Task: estimate the B3LYP-D4/C-PCM result for the aqueous cleavage of the Si-As bond of Si(OH)3-AsH2 (a cluster model of arsenic-doped silicon) by F⁻ (3 additional explicit water molecules, 1 M etchant, associative mechanism) (remark: this method missed its lab check).
Answer: Gibbs energy rise at 25 °C (between the two points that set ωB97M-V's barrier) 53.3 kJ/mol

Task: estimate the RPBE result for the Σ7 (0001) twist grain boundary in hcp Re (remark: the same calculation in r2SCAN missed its lab check).
Answer: grain boundary energy 0.854 J/m²

Task: estimate the HSE06 on r2SCAN geometries result for an O atom (bonded to 1 In and 3 Zn; 3.99 Å from the defect) at interstitial H (charge -1; as a hydroxyl; nearest metals Zn at 2.4 Å, In at 2.6 Å, In at 2.8 Å, In at 2.9 Å and In at 3.1 Å) in a-InGaZnO (In:Ga:Zn = 5:1:6) (remark: such values missed their lab check; a learned potential made the glass; metals trap two of the electrons, and in HSE06 such forms are almost never as stable as charge +1; includes a lasting rearrangement of the glass).
Answer: quadrupole coupling C_Q of ¹⁷O -1.68 MHz

Q: What does DFT (PBEsol) give for wurtzite Al0.75Sc0.25N with Zr on 6.25% of the cation sites and compensating vacancies on 2.08% of the cation sites ((0001) film at -2% biaxial strain, one quasi-random Al32Sc12Zr3N48 cell) (remark: not checked against measurements)?
A: The static permittivity perpendicular to c (at fixed strain) is 10.05 and the static permittivity along c (at fixed strain) is 14.80.

Task: estimate the r2SCAN meta-GGA result for substitutional Si on an Zn site with added H near the amorphous Al2O3/amorphous InGaZn4O7 interface (a-InGaZn4O7 side of interface 1, d = 2.6 Å) (remark: one site in one model; includes a wider rearrangement of the stack; not checked against measurements).
Answer: binding energy (positive if bound) relative to a free H atom (Fermi level at the VBM of amorphous InGaZn4O7) 3.89 eV, binding energy (positive if bound) relative to a free H atom (Fermi level at mid-gap of amorphous InGaZn4O7) 3.23 eV and binding energy (positive if bound) relative to a free H atom (Fermi level at the CBM of amorphous InGaZn4O7) 2.57 eV

Q: What does CCSD(T)//PBE0-D3(BJ) give for the gas-phase reaction Sn(iPr)(NMe2)3 + HF → Sn(iPr)F(NMe2)2 + HNMe2 (remark: not checked against measurements; the reactants first form a complex; the barrier from the reactants' complex may be much higher)?
A: The activation enthalpy at 298 K (one step, from separated reactants) is -56.5 kJ/mol.

Task: estimate the r2SCAN on r2SCAN+rVV10 geometries result for Sc in place of Al paired with O in place of N at the 180° domain wall on (21-30) in wurtzite AlN (an IDB* with a kink every 2½ cells, whose step moves those kinks, charge +1, defect at (0.333, 0.667, 0) and (-0.333, 0.333, 0) of the non-polar parent's cell, one defect per 123 Å² of wall) (remark: not checked against measurements; uncorrected for its images' field, which can attract the wall).
Answer: binding energy to the wall (positive if they attract) 0.199 eV and size of its energy difference between the two domains 0.000 eV

Task: estimate the r2SCAN meta-GGA result for Mg_Rh at the (111) intrinsic stacking fault in Rh in Fm-3m (remark: not checked against measurements).
Answer: segregation energy (on the site nearest the fault plane, negative if bound) -0.202 eV

Q: What does LDA on r2SCAN+rVV10 geometries give for a shorted capacitor of polar (Pca21) Hf0.5Zr0.5O2 (111) between Ru(0001) electrodes (6 cation planes thick, ordered alloy, hcp Ru strained to fit the film, abrupt single-domain model, polarization counted from cubic fluorite, with 1/2 F added for each outermost cation at its top interface, polarized away from the top interface) (remark: not checked against measurements)?
A: The out-of-plane electric field in the film (negative if it opposes the polarization) is 1.7 MV/cm.

Task: estimate the r2SCAN meta-GGA result for interstitial Mn (Mn_i) in wurtzite AlN (q = +1).
Answer: on-site force constant of Mn (softest direction) 18.3 eV/Å², on-site force constant of Mn (intermediate direction) 32.6 eV/Å² and on-site force constant of Mn (stiffest direction) 32.6 eV/Å²

Task: estimate the LAK on r2SCAN geometries result for a Ga atom (bonded to 5 O; 2.46 Å from the defect) at interstitial H (charge -1; as a hydroxyl; nearest metals Zn at 2.4 Å, Ga at 2.5 Å, Ga at 2.7 Å, Zn at 2.9 Å and Zn at 2.9 Å) in amorphous InGaZnO4 (remark: such values missed their lab check; a learned potential made the glass; it may ionize in a larger cell; metals trap two of the electrons, and in HSE06 such forms are almost never as stable as charge +1).
Answer: quadrupole coupling C_Q of ⁷¹Ga -15.4 MHz

Task: estimate the r2SCAN meta-GGA result for O_i in a-In-Ga-Zn-O (In:Ga:Zn = 4:2:3) (at a site where it rests at charge 0 as a peroxide ion, with O bonded to Zn at 1.91 Å, Zn at 2.05 Å, and O bonded to In at 2.13 Å, In at 2.28 Å, In at 2.52 Å, Fermi level at the conduction band minimum, against ½O2) (remark: a learned potential made the glass; not checked against measurements, and a related check on crystals missed; a single hole may be bound too weakly; one site in one model).
Answer: formation energy (charge -1) 0.86 eV

Q: What does r2SCAN-D4/SMD//B3LYP-D4 give for the reaction of H2O2 with InCl2(NH2)(H2O) in water to give InCl2(ONH2)(H2O) and H2O (undissociated species, c = 1 mol/L, pure H2O as implicit solvent only) (remark: checked against only a few measurements)?
A: The Gibbs energy of reaction at 25 °C is -69.1 kJ/mol.

Q: What does vdW-DF2 give for bis(1-dimethylamino-2-methyl-2-propoxo)nickel adsorbed on bare Cu(111) (coverage 0.67 × 10¹⁴ cm⁻², molecular state) (remark: partly dissociated, with a bond stretched by over 18%)?
A: The shortest bond from adsorbate Ni to surface Cu is 2.52 Å.

Task: estimate the ωB97M(2)//ωB97M-V result for the gas-phase reaction BH2(vinyl) → BH3 + C2H2 (remark: not checked against measurements; the saddle lies below the separated products).
Answer: activation enthalpy at 298 K (one step) 175.4 kJ/mol

Task: estimate the r2SCAN meta-GGA result for wurtzite AlN with Y on 41.7% of the cation sites (stress-free, one quasi-random Al28Y20N48 cell, uniform polarization reversal through the layered hexagonal structure) (remark: not checked against measurements).
Answer: switching barrier 163.7 meV per formula unit and energy of the reversed state relative to the start, with the dopants left in place -8.3 meV per formula unit